DFT results

## clean NiSi(010) slab (Miller indices referred to the Pnma cell with b shortest), surface Ni atom (bonded to H and 5 Si, and to Si of the adsorbate; 0.2 Å above the adsorbate-free surface's top heavy atom) beside intact adsorbed SiH2(NEt2)2, adsorption density 0.44 nm⁻²
RPBE ΔSCF on r²SCAN+rVV10 geometries results
remark: its lab check passed, but had no case like this; the thin slab distorts; the surface is metastable, as it has a lower form; its calibration, in a metal, may not carry over
core-level Ni 2p3/2 binding energy (from the Fermi level, calibrated to one measured line): 853.18 eV

## bare Ni(111) surface, surface Ni atom (bonded to H and 9 Ni; level with the adsorbate-free surface's top heavy atom; one of 4 alike) beside the adsorbed product of the step H2 → H* + H* (H2 dissociates at a bond to H), adsorption density 1.20 nm⁻²
PBEsol ΔSCF on r²SCAN+rVV10 geometries results
remark: its calibration, in a metal, may not carry over; the product may have lower forms; about the mean of a spin-split line
core-level Ni 2p3/2 binding energy (from the Fermi level, calibrated to one measured line): 851.89 eV